Computed values

According to r²SCAN+rVV10, CsRbSnTe3 (space group P-1) has a mh at 12° to [100] of 0.44 m0, a hole mass 11° off the c-axis of 4.5 m0 and an effective mass of holes at 9° to the ac-plane normal of 14 m0.

At the r²SCAN+U level, Bi2NiAlO6 (space group #146) shows an average Bader volume of Bi of 16.5 Å3, an average Bader volume of Al of 3.2 Å3, an average Bader volume of Ni of 8.7 Å3 and an average Bader volume of O of 12.1 Å3.